Computed values

1. (112) TiZr3Ba4O12 surface [I4mm, #107]: r2SCAN surface energy per unit area 1.3 J m-2
2. Au2Zn3 [I4/mmm], (110) surface: r2SCAN surface energy per unit area 0.7 J m-2
3. LiAsSe2 [Cc], (310) surface: r²SCAN+rVV10 surface energy per unit area 0.3 J m-2
4. (10-11) ReHfK2O6 surface [P-6m2, #187]: r²SCAN+rVV10 (remark: may be polar) surface energy per unit area 0.9 J m-2
5. InGa2AlBi2Sb2 [Pmm2], (001) surface: r2SCAN surface energy per unit area 0.6 J m-2
6. (101) ZnMgSi2As4 surface [I-4, #82]: r2SCAN surface energy per unit area 0.8 J m-2
7. (001) Sr6GeN2Se surface [Pmn2_1, #31]: r2SCAN surface energy per unit area 0.7 J m-2
8. (130) orthorhombic Ga2Se3 surface: r²SCAN+rVV10 surface energy per unit area 0.5 J m-2
9. (111) CsAsTe surface [P-42_1c, #114]: r²SCAN+rVV10 (remark: perhaps lowered by a distortion) surface energy per unit area 0.3 J m-2
10. SrCa3O4 [Pm-3m], (310) surface: r2SCAN surface energy per unit area 1.0 J m-2
11. (001) AlHfAs surface [P4/nmm, #129]: PBEsol surface energy per unit area 0.6 J m-2
12. (114) IrRh3Sc4 surface [I4/mmm, #139]: r2SCAN surface energy per unit area 1.9 J m-2
13. (11-20) SnBe7Te8 surface [P3m1, #156]: r²SCAN+rVV10 surface energy per unit area 0.5 J m-2
14. (01-15) Ti2ZrB4C surface [R-3m, #166]: r2SCAN surface energy per unit area 3.1 J m-2
15. Ca2ThGeMo2O12 [I41/a], (001) surface: r2SCAN surface energy per unit area 0.5 J m-2
16. (010) Sn2ZrO6 surface [Cmmm, #65]: r2SCAN surface energy per unit area 1.3 J m-2